WC run on BaSn2PAs (space group P4mm) (remark: doubtful) finished: density of states N(E) averaged over approximately E_F ± 0.2 eV = 0.435 states/eV per atom
LDA (VWN) run on distrontium nitride (space group R-3m), lattice parameters set to Ba2N values finished: density of states N(E) averaged over approximately E_F ± 0.2 eV = 0.336 states/eV per atom, ⟨v_F⟩ = 4.805 10⁵ m/s
DFT-PBE run on HfTiSi2 (space group Pmc21), +2% biaxial strain in the (001) plane, other dimensions held finished: density of states N(E) averaged over approximately E_F ± 0.2 eV = 0.291 states/eV per atom, E_strained − E_unstrained = 13.21 meV atom⁻¹, average in-plane stress (tensile positive) = 6.406 GPa
GFN1-xTB (tight binding) run on AgC6 (space group P6/mmm), lattice parameters set to CuC6 values finished: density of states N(E) averaged over approximately E_F ± 0.2 eV = 0.331 states/eV per atom
DFT (LDA) run on orthorhombic NiGe (space group Pnma), +2.25% shear strain between [001] and [010] (remark: doubtful: the k-mesh, or the interpolation on it, may be too coarse) finished: density of states N(E) averaged over approximately E_F ± 0.2 eV = 0.273 states/eV per atom
DFT-PBEsol run on TaTiC2 (space group P4/mmm), lattice parameters set to ZrTaC2 values finished: density of states N(E) averaged over approximately E_F ± 0.2 eV = 0.335 states/eV per atom, ⟨v_F⟩ = 6.330 10⁵ m/s
PW91 run on hcp elemental iron (space group P63/mmc), uniaxial strain ε = +3% along [11-20] (remark: doubtful) finished: density of states N(E) averaged over approximately E_F ± 0.2 eV = 1.309 states/eV per atom, ⟨v_F⟩ = 3.462 10⁵ m/s, E_strained − E_unstrained = 12.24 meV atom⁻¹, uniaxial tensile stress (negative in compression) = 11.87 GPa
r²SCAN+D3(BJ) run on Hf2CS2 (space group I4/mmm) (remark: doubtful) finished: density of states N(E) averaged over approximately E_F ± 0.2 eV = 0.048 states/eV per atom
DFT-PBE run on ordered ReS0.5Se1.5 (space group P3m1) finished: density of states N(E) averaged over approximately E_F ± 0.2 eV = 0.722 states/eV per atom
SCAN run on K2ZrWO6 (space group P4/mmm) finished: density of states N(E) averaged over approximately E_F ± 0.2 eV = 0.091 states/eV per atom
DFT-PBEsol run on W3V (space group Cmmm), biaxially strained by -0.5% in the (001) plane finished: density of states N(E) averaged over approximately E_F ± 0.2 eV = 0.468 states/eV per atom, E_strained − E_unstrained = 1.068 meV atom⁻¹, average in-plane stress (tensile positive) = -2.485 GPa
r²SCAN+D3(BJ) run on Al2B2N3As (space group P3m1) finished: density of states N(E) averaged over approximately E_F ± 0.2 eV = 0.070 states/eV per atom